Calculated properties

indium substituting for boron next to an adsorbed hydrogen atom in suspended monolayer h-BN
functional: r²SCAN+rVV10
remark: depends on the cell's size; not checked against measurements
binding energy (positive if they attract) (between neutral defects): 3.66 eV

amorphous In-Ga-Zn oxide (In:Ga:Zn = 5:1:3), O atom (bonded to 3 In at 2.04 to 2.13 Å), defect-free, quenched sample 2
functional: r2SCAN
remark: such values missed their lab check; a learned potential made the glass
quadrupole coupling C_Q of ¹⁷O: 4.90 MHz
field-gradient asymmetry η: 0.74

gas-phase dissociation ZnCl(acac) → Zn(acac) + Cl, acac: acetylacetonato
functional: ωB97M-V//ωB97X-D3(BJ)
remark: not checked against measurements
bond dissociation energy at 0 K: 4.62 eV

β-Ga2O3 (C2/m) with Si on 2.5% of the Ga sites (9.5×10²⁰ cm⁻³), periodic array of neutral dopants, site beside 4 O, at the undoped r2SCAN lattice, no spin-orbit coupling
functional: HSE06 on r²SCAN geometries
remark: not checked against measurements
Fermi level above the conduction band edge (undoped host with as many electrons in rigid bands): 1.044 eV
density of states at the Fermi level (undoped host with as many electrons in rigid bands): 1.7e+21 per eV per cm³

glassy AlOF, ligand transfer F* + Sn(acac)2 → acac* + SnF(acac), which hands acac to a top Al atom (originally bonded to 4 F and 2 O), lateral cell area of 1.39 nm²
functional: r²SCAN+rVV10
remark: one site of one small amorphous model; the starting site has a lower form
zero-point correction to the adsorption energy before reaction: 0 eV

neutral Li atom interacting with a neutral Tl atom in vacuum, lowest-energy state found, classical scattering from the repulsive branch, as a function of c.m. collision energy
functional: scalar-relativistic CCSD(T)
remark: not checked against measurements
momentum-transfer cross section (at 100 eV): 2.43 Å²
momentum-transfer cross section (at 300 eV): 1.28 Å²
momentum-transfer cross section (at 1000 eV): 0.564 Å²

amorphous 1:1:2 indium-gallium-zinc oxide, O atom (bonded to 1 Ga and 2 Zn at 1.84 to 1.93 Å) (the higher in coupling of 2 such), pristine, quenched model 5
functional: r2SCAN
remark: such values missed their lab check; a learned potential made the glass
quadrupole coupling C_Q of ¹⁷O: 4.40 MHz
field-gradient asymmetry η: 0.42

reaction CH2CHCH* + O* → CHCHCH* + OH* on the Co(0001) surface
functional: RPBE//rev-vdW-DF2
remark: not checked against measurements
reaction energy (each species adsorbed separately): 0.25 eV

tetragonal (P42/nmc) ZrO2 with Sr on 3.12% of the cation sites and Mo on 3.12% of the cation sites, stress-free, one quasi-random Zr30SrMoO64 cell
functional: r²SCAN+rVV10
remark: this method missed its lab check
mean static permittivity (at fixed strain): 40.9
lowest principal static permittivity (at fixed strain): 20.6
middle principal static permittivity (at fixed strain): 47.7
highest principal static permittivity (at fixed strain): 54.5

neutral Mn atom interacting with a neutral Sn atom in vacuum, lowest electronic state identified
functional: scalar-relativistic r²SCAN
energy of the next electron configuration found above the lowest (1.2 Å apart): 0.01 eV
energy of the next electron configuration found above the lowest (1.3 Å apart): 0.13 eV
energy of the next electron configuration found above the lowest (1.4 Å apart): 0.01 eV
energy of the next electron configuration found above the lowest (1.5 Å apart): 0.14 eV
energy of the next electron configuration found above the lowest (1.6 Å apart): 0.06 eV
energy of the next electron configuration found above the lowest (1.8 Å apart): 0.37 eV

amorphous 5:1:6 indium-gallium-zinc oxide, O atom (bonded to 1 In, 1 Ga and 1 Zn; 2.50 Å from the defect) at an O vacancy holding one H (charge -1; as H on metal; the missing O was bonded to 1 In, 1 Ga and 1 Zn; nearest metals Ga at 1.6 Å, In at 2.2 Å, Zn at 2.9 Å, In at 3.3 Å and In at 3.5 Å)
functional: LAK on r²SCAN geometries
remark: such values missed their lab check; a learned potential made the glass; it may ionize in a larger cell; metals trap two of the electrons, and in HSE06 such forms are almost never as stable as charge +1
quadrupole coupling C_Q of ¹⁷O: 4.58 MHz

the gas-phase ion-pair formation e⁻ + NOI → NO⁺ + I⁻ + e⁻
functional: B2GP-PLYP-D3(BJ)//ωB97X-D3(BJ)
remark: not checked against measurements
thermochemical threshold energy at 0 K: 6.98 eV